Simulation summary

the reaction [Ag(H2O)4]⁺ + NH2OH ⇌ [Ag(NH2OH)(H2O)2]⁺ + 2 H2O in water (ligand, in any protonation state: hydroxylamine) was studied in r2SCAN-D4/SMD//B3LYP-D4 with 12 explicit outer waters (remark: the same calculation in ωB97M-V/SMD missed its lab check; the method's mean absolute error on like measurements is 1.9 log units), where its log K for binding at 25 °C equals 1.5.

the reaction [Ga(C2H7NO)(H2O)4]³⁺ + C2H7NO ⇌ [Ga(C2H7NO)(C2H8NO)(OH)(H2O)2]³⁺ + H2O in aqueous solution (ligand, in any protonation state: ethanolamine) was studied in ωB97M-V/SMD//B3LYP-D4 with 12 explicit outer waters (remark: this method missed its lab check; the method's mean absolute error on like measurements is 1.8 log units), where its log K for binding at 25 °C equals 3.3 and its standard Gibbs free energy change for the reaction at 25 °C equals -18.8 kJ/mol.

the formation of [Zn(C6H4NO2)(H2O)4]⁺ from [Zn(H2O)6]²⁺ and C6H4NO2⁻ with release of 2 H2O in aqueous solution (ligand, in any protonation state: picolinate) was studied in ωB97M-V/C-PCM//B3LYP-D4 with no outer waters (remark: the same calculation in ωB97M-V/SMD missed its lab check), where its log K for binding at 25 °C equals 15.8.

the aqueous equilibrium [Bi(H2O)8]³⁺ + C6H5O7³⁻ ⇌ [Bi(C6H5O7)(H2O)4] + 4 H2O (ligand, in any protonation state: citrate) was studied in ωB97M-V/SMD//B3LYP-D4 with 12 explicit outer waters (remark: this method missed its lab check; the method's mean absolute error on like measurements is 1.8 log units), where its log K for binding at 25 °C equals 17.3 and its standard Gibbs free energy change for the reaction at 25 °C equals -98.8 kJ/mol.

Within DLPNO-CCSD(T)/CBS//B3LYP-D4 plus ωB97M-V/SMD solvation with no outer waters, the stepwise complex formation [CoCl4(H2O)2]⁻ + Cl⁻ ⇌ [CoCl5(H2O)]²⁻ + H2O in water (remark: the same calculation in ωB97M-V/SMD missed its lab check; the method's mean absolute error on like measurements is 9.5 log units; a closed shell was kept, though an open one is lower; a large T1 diagnostic; a structure keeps a stray imaginary mode; a species may have a lower form) is found to have a log K for binding at 25 °C of -0.6.

Within ωB97M-V/SMD//B3LYP-D4 with no outer waters, the reaction of [Cu(H2O)6]²⁺ with C4H4O4²⁻ in water to give [Cu(C4H4O4)(H2O)5] and H2O (ligand, in any protonation state: succinate) (remark: this method missed its lab check; the method's mean absolute error on like measurements is 8.1 log units) is found to have a log K for binding at 25 °C of 15.1 and a standard Gibbs free energy change for the reaction at 25 °C of -86.4 kJ/mol.

the formation of [Sn(C2H3N3)(OH)(H2O)2]⁺ from [Sn(H2O)5]²⁺ and C2H2N3⁻ with release of 2 H2O in aqueous solution (ligand, in any protonation state: 1,2,4-triazole) was studied in PBE0-D3(BJ)/SMD//B3LYP-D4 with no outer waters (remark: the same calculation in ωB97M-V/SMD missed its lab check; the method's mean absolute error on like measurements is 8.8 log units), where its log K for binding at 25 °C equals 16.4.

the aqueous equilibrium [MoCl5(H2O)] + Cl⁻ ⇌ [MoCl6]⁻ + H2O was studied in r2SCAN-D4/SMD//B3LYP-D4 with 12 explicit outer waters (remark: the same calculation in ωB97M-V/SMD missed its lab check; the method's mean absolute error on like measurements is 1.9 log units; a species often fell apart among outer waters), where its log K for binding at 25 °C equals -6.2.

Within ωB97M-V/C-PCM//B3LYP-D4 with no outer waters, the aqueous equilibrium [Co(H2O)6]²⁺ + C2H3N3 ⇌ [Co(C2H3N3)(H2O)5]²⁺ + H2O (ligand, in any protonation state: 1,2,4-triazole) (remark: the same calculation in ωB97M-V/SMD missed its lab check) is found to have a log K for binding at 25 °C of 2.8.

the aqueous equilibrium [In(NH2OH)(H2O)5]³⁺ + NH2OH ⇌ [In(NH2OH)2(H2O)4]³⁺ + H2O (ligand, in any protonation state: hydroxylamine) was studied in PBE0-D3(BJ)/SMD//B3LYP-D4 with no outer waters (remark: the same calculation in ωB97M-V/SMD missed its lab check; the method's mean absolute error on like measurements is 8.8 log units), where its log K for binding at 25 °C equals 4.7.

Within PBE0-D3(BJ)/SMD//B3LYP-D4 with 12 explicit outer waters, the formation of [Ba(HO2)(H2O)8]⁺ from [Ba(H2O)9]²⁺ and HO2⁻ with release of H2O in aqueous solution (ligand, in any protonation state: peroxide) (remark: the same calculation in ωB97M-V/SMD missed its lab check; the method's mean absolute error on like measurements is 2.2 log units) is found to have a log K for binding at 25 °C of 0.5.

Within ωB97M-V/C-PCM//B3LYP-D4 with no outer waters, the formation of [Sn(C2H4O2)(OH)(H2O)2]⁺ from [Sn(H2O)5]²⁺ and C2H3O2⁻ with release of 2 H2O in aqueous solution (ligand, in any protonation state: acetate) (remark: the same calculation in ωB97M-V/SMD missed its lab check) is found to have a log K for binding at 25 °C of 16.4.